PBE predicts that a (0001)-oriented film of elemental antimony (ca. 15 Å thick, outermost antimony exchanged for arsenic) (remark: doubtful) has a vacuum work function of 4.7 eV. PBEsol predicts that a (100)-oriented orthorhombic ZrPtGe2 surface (Pmn2_1) (4.1 Å slab) has a vacuum work function of 4.6 eV. optB88-vdW predicts that the (10-10) surface of ZrTa2C3 (P-3m1) (5.5 Å film) has a vacuum work function of 4.9 eV. LDA gives a (11-20)-oriented rhombohedral AgAl surface (R-3m) (4.4 Å slab) a vacuum work function of 4.7 eV. PBEsol predicts that a (0001)-oriented film of nickel (ca. 12 Å thick, outermost nickel exchanged for copper) has a vacuum work function of 5.1 eV. PBEsol predicts that a (001)-oriented cubic MoGe surface (P2_13) (10.0 Å slab) has a vacuum work function of 4.3 eV. PW91 gives a (010)-oriented monoclinic ordered Hf0.5Zr0.5N surface (C2/m) (8.1 Å slab) a vacuum work function of 2.8 eV. PBE predicts that a (100)-oriented tetragonal indium monobismuthide surface (P4/nmm) (7.4 Å slab) has a vacuum work function of 4.0 eV. PBEsol gives a (110)-oriented fcc calcium metal surface (9.6 Å slab) a vacuum work function of 2.9 eV. When Ca (Fm-3m) is measured, the work function is 2.87 eV (photoelectric). PBEsol gives a (11-20)-oriented trigonal Ge2SiC surface (P3m1) (5.4 Å slab) a vacuum work function of 5.0 eV. PBE gives a (001)-oriented B1 hafnium(III) nitride surface (11.3 Å slab) a vacuum work function of 2.3 eV. Measurements on HfN (Fm-3m) find a work function of 3.7 eV. PBE predicts that a (010)-oriented monoclinic ordered PtGe0.5Si0.5 surface (P2_1/m) (5.5 Å slab) has a vacuum work function of 4.7 eV. PBEsol predicts that the (100) surface of Nb2CN (Imm2) (8.9 Å film) has a vacuum work function of 4.0 eV. PBE+D3(BJ) predicts that a (11-20)-oriented NiAs-type aluminium arsenide surface (9.4 Å slab) has a vacuum work function of 5.1 eV. PBE gives a (001)-oriented cubic titanium surface (Fm-3m) (12.3 Å slab) a vacuum work function of 4.0 eV. Experiment gives Ti (hcp, P63/mmc) a work function of 4.17 eV (298.15 K). r²SCAN predicts that a 2D slab of trigonal HfSeTe (P-3m1) (number of layers: 4) has a vacuum work function of 4.9 eV. LDA gives the (100) surface of Ta3B2 (P4/mbm) (12.4 Å film) a vacuum work function of 4.4 eV. PBE predicts that a (100)-oriented monoclinic Mn2AlSb surface (P2_1) (4.9 Å slab) has a vacuum work function of 4.3 eV. PBE predicts that the (11-20) surface of AgInSn (P3m1) (5.1 Å film) has a vacuum work function of 4.1 eV. r²SCAN+D3(BJ) predicts that a 2D slab of monoclinic InSbSe3 (C2/m) (number of layers: 2) has a vacuum work function of 5.5 eV. r²SCAN predicts that a (100)-oriented monoclinic Ta2Nb3WC6 surface (C2/m) (9.4 Å slab) has a vacuum work function of 4.0 eV. PBE predicts that a 2D slab of IrAsI (remark: doubtful) has a vacuum work function of 4.7 eV. r²SCAN predicts that a 2D slab of monoclinic Cr2MoS6 (C2/m) (number of layers: 2) (remark: doubtful) has a vacuum work function of 5.9 eV. PBEsol predicts that a (100)-oriented orthorhombic PbSn surface (Pmma) (7.1 Å slab) has a vacuum work function of 4.2 eV.